When the tetragonal Zr3ZnIn2(110) surface in P4/mmm (4.4-Å-thick slab) is calculated with DFT-r2SCAN, the D(E) averaged from about 0.2 eV below to about 0.2 eV above E_F is 1.635 states/eV per atom.
When tetragonal Ti6Ga2N in P4/mmm is calculated with HSE12s, the D(E) averaged from about 0.4 eV below to about 0.4 eV above E_F is 0.752 states/eV per atom.
When the (100) surface of Ti4N3 in I4/mmm (10.4 Å film) is calculated with HISS, the work function Φ is 2.80 eV.
When the (10-10) surface of U3O8 in P-62m (11.7 Å film) is calculated with HISS, the magnetic moment per atom is 0.18 Bohr magnetons per atom.
We ran v2-sregTM on monoclinic Pd4Ag2Au in C2 and found that its D(E) averaged from about 0.4 eV below to about 0.4 eV above E_F is 0.946 states/eV per atom.
When the tetragonal MoCu5(110) surface in P4/mmm (9.0-Å-thick slab) is calculated with DFT-r2SCAN, the calculated VBM–CBM gap is 0.00 eV.
When the rhombohedral Rh3Cu(11-20) surface in R-3m (8.0-Å-thick slab) is calculated with DFT (LDA), the calculated VBM–CBM gap is 0.00 eV.
When the monoclinic MgCd3SSe3(010) surface in Cm (4.2-Å-thick slab) is calculated with DFT-HSE06, the ionization potential is 6.66 eV.